1. tetragonal AsAuTe2 [P4/mmm]: r2SCAN+rVV10 bare plasma frequency ωpl 8.97 eV, root mean square (RMS) electron velocity on the Fermi surface 13.0 ×10⁵ m/s, bulk resistivity × electron mean free path 8.19 ×10⁻¹⁶ Ω m², lowest free-carrier plasma energy 8.96 eV, maximum plasma energy ħω_p 8.99 eV, resistivity–mean free path product along the best axis 8.10 ×10⁻¹⁶ Ω m²
2. orthorhombic GaTa5 [Cmmm]: DFT (r2SCAN) bare plasma frequency ωpl 4.28 eV, root mean square (RMS) electron velocity on the Fermi surface 3.65 ×10⁵ m/s, bulk resistivity × electron mean free path 10.7 ×10⁻¹⁶ Ω m², lowest free-carrier plasma energy 3.47 eV, maximum plasma energy ħω_p 5.32 eV, resistivity–mean free path product along the best axis 6.96 ×10⁻¹⁶ Ω m²
3. Sc2InSe4 [Cmcm]: DFT (r2SCAN) bare plasma frequency ωpl 1.56 eV, root mean square (RMS) electron velocity on the Fermi surface 2.73 ×10⁵ m/s, bulk resistivity × electron mean free path 61.1 ×10⁻¹⁶ Ω m², lowest free-carrier plasma energy 0.75 eV, maximum plasma energy ħω_p 2.22 eV, resistivity–mean free path product along the best axis 30.7 ×10⁻¹⁶ Ω m²
4. orthorhombic AlPd3Zn2Zr3 [Amm2]: DFT (r2SCAN) bare plasma frequency ωpl 3.29 eV, root mean square (RMS) electron velocity on the Fermi surface 3.42 ×10⁵ m/s, bulk resistivity × electron mean free path 16.8 ×10⁻¹⁶ Ω m², lowest free-carrier plasma energy 1.93 eV, maximum plasma energy ħω_p 4.78 eV, resistivity–mean free path product along the best axis 8.72 ×10⁻¹⁶ Ω m²